DFT results

Compound; System; Method; Remark; Initial-state O 1s binding-energy shift (relative to its element's mean in the defect-free film) [eV]; Initial-state O 1s binding-energy shift (relative to the same atom without the defect) [eV]
amorphous In-Ga-Zn oxide (In:Ga:Zn = 2:1:1); "O atom (bonded to 3 In and 1 Zn; 2.82 Å from the defect) at an O vacancy holding two H (charge 0; as two H on metals; the missing O was bonded to 1 In, 1 Ga and 2 Zn; nearest metals In at 1.9 Å, Ga at 2.0 Å, Zn at 2.1 Å, Zn at 2.2 Å and Zn at 3.6 Å)"; r2SCAN meta-GGA; "not checked against measurements; a learned potential made the glass; with the core hole its sign may differ"; -0.04; -0.12